indium tellurate (space group #150) was studied in r2SCAN, where its rms displacement at 298 K (In, c) equals 0.066 Å, its rms displacement at 298 K (In, perpendicular to c) equals 0.064 Å, its rms displacement at 298 K (Te, c) equals 0.060 Å, its rms displacement at 298 K (Te, perpendicular to c) equals 0.054 Å, its rms displacement at 298 K (O, c) equals 0.083 Å and its rms displacement at 298 K (O, perpendicular to c) equals 0.077 Å.